Within HSE06, oxygen-site phosphorus in a sheet of H₂CdO₂ (with 25% phosphorus) (remark: doubtful: the k-mesh, or the interpolation on it, may be too coarse) is found to have a net spin moment of the cell of 0.500 μB and a largest spin moment on one atom of 0.210 μB.
the NiTiGe(010) surface (Pnma, no. 62) (t_film = 5.6 Å) was studied in LDA, where its theoretical band gap equals 0.00 eV.
Within PBEsol+D3, a (110) slab of GaSb (around 9 angstroms thick, outermost antimony swapped out for arsenic) is found to have an ionization energy of 4.65 eV.
Within mBJ, N substituting for O (site 1 of 3) in GeSi3O8 (Cmmm) (1 in 16) is found to have a net spin moment of the cell of 1 μB and a largest spin moment on one atom of 0.652 μB.
A neutral Ga vacancy (site 6 of 6) in Ga6P5As (Cm) (36-atom cell) was studied in PBE, where its theoretical widest gap near the Fermi level equals 0.202 eV and its theoretical gap between filled and empty levels equals 0.000 eV.
Within SevenNet-0 (machine-learned potential), the B2 TiRu(110) surface (t_film = 4.4 Å) is found to have a surface energy of 1.28 J/m2.
Within LDA, the Al₃Cu₂Ag(110) surface (P2/m, no. 10) (t_film = 7.1 Å) is found to have a density of states within about 0.2 eV of the Fermi level of 0.267 states/eV per atom.
Within PBE, the RuReTa₂(110) surface (Fm3̄m, no. 225) (t_film = 4.5 Å) is found to have a work function of 4.39 eV.
ordered TiGe₀.₅Si₁.₅ (P2/c, no. 13) was studied in PBEsol, where its density of states within about 0.4 eV of the Fermi level equals 0.355 states/eV per atom.
Within PBE+D3(BJ), a 2D slab of Bi₂Te₂Se (R3̄m, no. 166) (layer count 1) is found to have an ionization energy of 5.37 eV.
the Na₂HCl(112̄0) surface (R3̄m, no. 166) (t_film = 3.7 Å) was studied in PET-MAD-S 1.6 (machine-learned potential), where its surface energy equals 0.31 J/m2.
The (010) surface of CoCuGaAs (Pmn21) (5.8 Å film) was studied in RPBE, where its theoretical band gap equals 0.00 eV.
Within PBEsol, a neutral titanium-on-hafnium antisite defect in Ti₂Hf (P3̄m1, no. 164) (24-atom simulation cell) (remark: doubtful: the average over energy may be far from the value at the Fermi level itself, and can even change the other way) is found to have a density of states within about 0.4 eV of the Fermi level of 1.179 states/eV per atom.
A 2D slab of NdOI (P4/nmm, no. 129) (layer count 1) was studied in HSE06, where its largest spin moment on one atom equals 2.834 μB.
Within PBEsol, YCu (Pm-3m) is found to have a volume of 20.1 Å³/atom.
xenotime YPO₄ (I4₁/amd, no. 141) was studied in LDA, where its formation energy equals -3.36 eV/atom.
Within revPBE, GaIn₅P₃As₃ (Cm, no. 8) (remark: doubtful: it includes the strain energy of another functional's geometry) is found to have a formation energy of -0.25 eV/atom.
Within PBE+D3(BJ), the ZnHg₂SeTe₂(100) surface (Imm2, no. 44) (t_film = 4.4 Å) is found to have an electron affinity of 3.80 eV.
Within optB88-vdW, Mg substituting for Na in NaH (Fm-3m) (1 in 16) (remark: doubtful: it includes the strain energy of another functional's geometry) is found to have a substitution energy of 1.63 eV.
Within PBEsol, MoSiC₂ (P4̄m2, no. 115) is found to have an elastic constant C33 of 354.5 GPa, an elastic constant C44 of 63.01 GPa and a Poisson's ratio (Hill average) of 0.363.
The (11-20) surface of GaAl2P3 (P3m1) (5.8 Å film) was studied in GLLB-SC, where its theoretical band gap equals 1.29 eV.
Oxygen-site nitrogen (next to 1 Ta) in TaAlSr₄O₈ (C2/m, no. 12) (with 12.5% nitrogen) was studied in r2SCAN, where its net spin moment of the cell equals 1 μB and its largest spin moment on one atom equals 0.627 μB.
Within r2SCAN+rVV10, Li8HfO6 (R-3) is found to have a theoretical widest gap near the Fermi level of 5.978 eV and a theoretical gap between filled and empty levels of 5.978 eV.
the WC-type ZrTe(112̄0) surface (t_film = 7.6 Å) was studied in PBEsol (remark: doubtful: it includes the strain energy of another functional's geometry), where its surface energy equals 1.21 J/m2.